Calculations on cubic NiRhV6 in Pm-3, cubic with vdW-DF-cx yield a volume of 13 Å³ per atom.
Calculations on tetragonal RuMo5 in P4/mmm, tetragonal with PBEsol yield a formation energy of 0.1 eV per atom.
With PBEsol, we obtain for trigonal VTi5CN5 in P3m1, trigonal an elastic constant C33 of 539.6 GPa, an elastic constant C44 of 226.3 GPa, a Poisson's ratio (Hill average) of 0.225, a longitudinal speed of sound in a polycrystal of 10.12 km/s, a transverse speed of sound in a polycrystal of 6.033 km/s and an elastic Debye temperature of 947.4 K.
Calculations on orthorhombic TaTiGe2 in Pmmm, orthorhombic with PET-OMat-S (machine-learned potential) yield a lowest optical phonon at the zone centre (negative if imaginary) of -37.72 cm⁻¹.
Calculations on tetragonal GaAlTa8Ge2 in P422, tetragonal with r2SCAN+SOC yield a formation energy of -0.3 eV per atom.
Calculations on rocksalt BaO (pressurized to 2 GPa) with PBEsol yield a static dielectric constant of 79. In experiments on BaO (Fm-3m) at ambient pressure, the static permittivity is 34 (298 K).
With r2SCAN+rVV10, we obtain for rhombohedral GeSi11C2 in R3m, rhombohedral a density of states within about 0.4 eV of the Fermi level of 0.083 states/eV per atom.
Calculations on monoclinic NbScO4 in P21/c, monoclinic with SevenNet-0 (machine-learned potential) yield a volume of 12 Å³ per atom.
Calculations on monoclinic CaOCl in C2/m, monoclinic with r2SCAN+D3(BJ) (remark: doubtful) yield a hole mass (harmonic mean over directions) of 2.435 m_e.
With PBEsol+SOC, we obtain for monoclinic SnRbH in P21/m, monoclinic (cell parameters taken from KSnH) a calculated band gap of 0.5 eV.
With PBEsol, we obtain for orthorhombic Cd2STe in Pmn21, orthorhombic (pressurized to 2 GPa) a lowest optical phonon at the zone centre (negative if imaginary) of 26.70 cm⁻¹.
Calculations on Pd in Fm-3m with BLYP yield a density of states within about 0.2 eV of the Fermi level of 2.497 states/eV per atom, a mean Fermi velocity of 2.538 10⁵ m/s, a Drude plasma energy (mean over directions) of 6.516 eV and a resistivity times mean free path, ρλ (mean over directions) of 4.872 10⁻¹⁶ Ω m². As measured, it has a plasma energy of 5.5 eV.
With GAM, we obtain for orthorhombic Ga5InBa4Si2 in Imm2, orthorhombic a formation energy of -0.1 eV per atom.
Calculations on trigonal AlAgSe2 in P3m1, trigonal (-0.75% [1-100] uniaxial strain) with HSE06 yield a lowest optical phonon at the zone centre (negative if imaginary) of 38.03 cm⁻¹.
Calculations on tetragonal AuNb2Hf in P4/mmm, tetragonal with r2SCAN yield a density of 12.43 g/cm³, a mean distance to the nearest neighbour of 2.891 Å, a lattice constant a of 2.891 Å, a lattice constant c of 8.971 Å and a mean distance from the Nb site to its 12 nearest neighbours of 2.987 Å.
Calculations on hexagonal Cd2Sc in P6/mmm, hexagonal with WC+SOC yield a calculated band gap of 0.0 eV.